Simulation summary

HSE06 hybrid DFT predicts that Si substituting for N (Si(N)) in Li8N2Se [I41md] (remark: further charges may be stable) has a (+3/0) CTL above the VBM of 1.47 eV, a (+3/0) CTL below the CBM of 1.54 eV, a (0/−1) CTL above the VBM of 2.10 eV and a (0/−1) CTL below the CBM of 0.90 eV.

HSE06 hybrid DFT gives Mn substituting for Ir (Mn(Ir)) in Ir2GaBiS6 [P21/m] (Wyckoff position 2e at (0.25, 0.25, 0.75)) a (0/−1) CTL above the VBM of 0.23 eV and a (0/−1) CTL below the CBM of 1.41 eV.

r2SCAN with HSE06 band edges gives a Si interstitial (Si(i)) in γ-Y2Si2O7 (remark: further charges may be stable) a (0/−2) CTL above the VBM of 5.05 eV and a (0/−2) CTL below the CBM of 1.68 eV.

r2SCAN meta-GGA predicts that F on O's site next to a vacancy of Ge in rutile GeO2 [P42/mnm] (remark: the host may rearrange around F_O–v_Ge(0); F_O–v_Ge can rearrange into a lower defect) has a (0/−2) CTL above the VBM of 0.43 eV.